Computed values

formula, symmetry, case, functional, ionisation energy [eV]
In2SnBr2I2 (110), No. 12, 12.4 Å film, r2SCAN, 5.6